Calculated properties

formula & symmetry & method & remark & result \\
\hline
UScLi₄O₆ & C2, no. 5 & r2SCAN+U & - & mean Bader atomic volume of lithium 3.3 Å^3; mean Bader atomic volume of scandium 8.2 Å^3; mean Bader atomic volume of uranium 15.0 Å^3; mean Bader atomic volume of oxygen 15.3 Å^3 \\
RhMnGe & P6₃/mmc, no. 194 & r²SCAN & - & enthalpy of formation -0.46 eV per atom \\
SrGa2I4 & C2/m & r2SCAN+rVV10 shifted to the HSE06 gap & - & direct absorption edge (α = 1 μm⁻¹) 3.35 eV; calculated absorption onset energy minus bandgap 0.33 eV; direct absorption edge (α = 10 μm⁻¹) 3.80 eV; linear absorption coefficient (direct transitions, 589 nm) 0.00 per μm; photovoltaic efficiency limit of a 0.5 μm film from direct optical transitions 2.5 % \\
Ag₆SbF₁₂ & R-3, no. 148 & r²SCAN & - & mean Bader atomic volume of silver 19.9 Å^3; mean Bader atomic volume of antimony 8.3 Å^3; mean Bader atomic volume of fluorine 14.4 Å^3 \\
AcIrH4 & C2/c & HSE06 & - & calculated energy gap 2.24 eV \\
CoZr₅ & Cm, no. 8 & r²SCAN & - & average Bader charge of Zr 0.34 e; average Bader charge of Co -1.72 e \\
Au5Al2Bi & Immm & r²SCAN & - & imaginary part of the interband dielectric function at 0.5 eV 76; imaginary part of the interband dielectric function at 0.75 eV 54; imaginary part of the interband dielectric function at 1 eV 42; imaginary part of the interband dielectric function at 1.25 eV 37; imaginary part of the interband dielectric function at 1.5 eV 32; imaginary part of the interband dielectric function at 2 eV 21 \\
ordered Zr₂.₅Ti₂.₅Ge₃ & Amm2, no. 38 & r²SCAN & metallic, and in good metals electrons carry most of the heat & K/G 1.55; compressional wave velocity 6.17 km/s; shear wave velocity 3.63 km/s; Debye sound velocity v_D 4.03 km/s; θ_D 459 K; minimum lattice thermal conductivity 1.1 W m⁻¹ K⁻¹ \\